wurtzite ZnO, Si substitutional on Zn neighboring a Zn vacancy defect, charge +2, spin 1, about Cs symmetry, nucleus: Zn with 4 O at 1.94 to 2.00 Å, 2.0 Å from the atom with the most spin, mean of 2 alike, the lower in isotropic coupling's size of 2 such by DD-PBE0 on HSE06 geometries → CQ(⁶⁷Zn) 15.9 MHz, N↑ − N↓ in the atom's Voronoi cell 0.007 electrons